[ωB97M-V//ωB97X-D3(BJ)] gaseous NiOCl, name: chlorooxonickel: multiplicity of the electronic ground state = 4
[r2SCAN+rVV10] fluorinated silicate glass (SiOF) containing 7 at.% F (Si36F8O68 cell), reaction Si-F + HF → Si-F + HF of one molecule with one Si-F bond, at one 1.58 Å bond picked as typical, with the attacked Si bonded to F at 1.58, O at 1.60, O at 1.60 and O at 1.61 Å, and the leaving F to 1 Si, with the molecule beside it, before it reacts (remark: the glass is a bond-switching model): Bader atomic charge Q of the attacked silicon centre = 3.28 e, AIM charge on the departing fluorine atom = -0.85 e, Bader charge of the molecule-derived F = -0.79 e, q_Bader(transferred H) = 0.76 e
[rev-vdW-DF2] surface step CH2CHCH2* + O* → CH2CHCH* + OH* on the (111) face of nickel (remark: this method missed its lab check): E_act vs. separately adsorbed reactants = 1.23 eV
[r2SCAN+rVV10] densified a-SiO2, one Kr atom, at one cell's lowest site, centred 2.97 Å from the nearest atom of the undisturbed glass, closest contact Kr to O 3.09 Å, at rest (remark: the glass is a bond-switching model): Bader topological charge of Kr = 0.02 e, Δr_max of the host atoms = 0.13 angstrom, host strain energy = 0.02 eV